| crystal | space group | system | theory | remark | net magnetic moment [μB/atom] | observed |
|---|---|---|---|---|---|---|
| Co7Ni3 | C2/m | - | PBEsol | - | 1.33 | - |
| FeCo4In5 | P4/mmm | - | v2-sregTM | - | 0.44 | - |
| Co4AlB | I422, no. 97 | spins 120° spiral | LDA | - | 0.00 | - |
| NpSb (neptunium antimonide) | P4/mmm, no. 123 | - | WC | - | 2.21 | - |
| Fe5PtNi6 | Immm, no. 71 | - | WC | - | 1.49 | - |
| B2 CoFe | Pm-3m, no. 221 | - | r2SCAN | - | 2.41 | saturation moment per atom 2.35 μB (CsCl type (B2), atomically ordered) |
| Co3GaGe2 | P6/mmm, no. 191 | - | r2SCAN | - | 0.17 | - |
| Fe5Zn2Si | Cmmm, no. 65 | - | HSE06 | not the ground state | 1.33 | - |
| LaErLi2Si2 | P-3m1, no. 164 | - | HSE06 | - | 0.51 | - |
| La4Ga3FeO12 | P-1 | - | B1WC | - | 0.25 | - |
| Ti2CrN3 | I4/mmm, no. 139 | - | OFR2 | - | 0.33 | - |
| KOsOCl4 | C2/m, no. 12 | -0.8% uniaxial strain along [010] | r²SCAN+D3(BJ) | doubtful: the k-mesh, or the interpolation on it, may be too coarse | 0.14 | - |